Formula; Theory; Remark; Result
crystalline Ti3HfN4–amorphous ZrO2 interface, interfacial oxygen 7 nm⁻²; r2SCAN meta-GGA; "a learned potential made the glass; this method failed its lab check"; gate electrode EWF 5.082 eV
crystalline TiWN2–amorphous ZrO2 interface, interfacial oxygen 4.5 nm⁻²; r2SCAN meta-GGA; "a learned potential made the glass; this method failed its lab check"; gate electrode EWF 4.651 eV
Ru3Be–amorphous SiO2 interface; r2SCAN meta-GGA; a learned potential made the glass; "gate electrode EWF 4.382 eV; metal work function after separation from the dielectric 4.580 eV"
crystalline Pd3Nb–amorphous HfO2 interface, interfacial oxygen 7 nm⁻²; r2SCAN meta-GGA; "a learned potential made the glass; this method failed its lab check"; gate electrode EWF 5.275 eV
largely disordered MgPt–amorphous HfO2 interface; r2SCAN meta-GGA; "a learned potential made the glass; this method failed its lab check"; gate electrode EWF 3.936 eV
crystalline Ag3Os–amorphous ZrO2 interface, interfacial oxygen 2 nm⁻²; r2SCAN meta-GGA; "a learned potential made the glass; this method failed its lab check"; gate electrode EWF 4.734 eV
crystalline NbTaN2 on amorphous ZrO2 with 2 O/nm² between them; r2SCAN meta-GGA; "a learned potential made the glass; this method failed its lab check"; gate electrode EWF 4.073 eV
Y3Ta–amorphous HfO2 interface; r2SCAN meta-GGA; "a learned potential made the glass; this method failed a lab check: effective work function on HfO₂"; gate electrode EWF 3.410 eV
Mo3Pb–amorphous ZrO2 interface; r2SCAN meta-GGA; "a learned potential made the glass; this method failed a lab check: effective work function on HfO₂"; gate electrode EWF 4.221 eV
crystalline NbPt on amorphous HfO2; r2SCAN meta-GGA; "a learned potential made the glass; this method failed its lab check"; gate electrode EWF 4.217 eV
Mn3Mg–amorphous SiO2 interface; r2SCAN meta-GGA; a learned potential made the glass; "gate electrode EWF 3.469 eV; metal work function after separation from the dielectric 3.300 eV; work per unit area to separate the interface without relaxation 1.158 J/m2"
largely disordered CrZr on amorphous ZrO2 with 7 O/nm² between them; r2SCAN meta-GGA; "a learned potential made the glass; this method failed its lab check"; gate electrode EWF 3.426 eV
Os3Ru–amorphous Al2O3 interface; r2SCAN meta-GGA; "a learned potential made the glass; this method failed a lab check: effective work function on HfO₂"; gate electrode EWF 4.518 eV
Pd3Ti–amorphous ZrO2 interface; r2SCAN meta-GGA; "a learned potential made the glass; this method failed a lab check: effective work function on HfO₂"; gate electrode EWF 4.232 eV
Ag3Al on amorphous HfSiO4; r2SCAN meta-GGA; "a learned potential made the glass; this method failed a lab check: effective work function on HfO₂"; gate electrode EWF 4.126 eV
crystalline CdW on amorphous HfO2; r2SCAN meta-GGA; "a learned potential made the glass; this method failed its lab check"; gate electrode EWF 3.839 eV